Computed values

Crystal  Symmetry  System  experimental value  Theory  Result
cubic Cu3N  -  Mg-for-Cu substitution, 1-in-24 replacement  undoped Cu3N (anti-ReO3, Pm-3m): optical gap 1.92 eV (UV-vis absorption)  DFT-HSE06  calculated maximum gap around the Fermi energy 0.811 eV; calculated HOMO-LUMO energy gap ΔE_HL 0.000 eV
SnCu2BeSe4  I-4  Ga-for-Sn substitution, 1-in-4 replacement  -  SG4  calculated maximum gap around the Fermi energy 0.280 eV; calculated HOMO-LUMO energy gap ΔE_HL 0.000 eV
keatite (SiO2)  -  As-for-Si substitution (site 1 of 2), 1-in-12 replacement  undoped SiO2 (phase not stated): band gap 9.2 eV  DFT-HSE06  calculated maximum gap around the Fermi energy 2.981 eV; calculated HOMO-LUMO energy gap ΔE_HL 2.448 eV; total magnetization of the cell 1 Bohr magnetons; maximum site-projected spin moment 0.227 Bohr magnetons
BiSc2LaO6  Pmm2  neutral F interstitial, 30-atom simulation cell  -  DD-r2SCANH  calculated maximum gap around the Fermi energy 3.102 eV; calculated HOMO-LUMO energy gap ΔE_HL 1.786 eV; total magnetization of the cell 1 Bohr magnetons; maximum site-projected spin moment 0.182 Bohr magnetons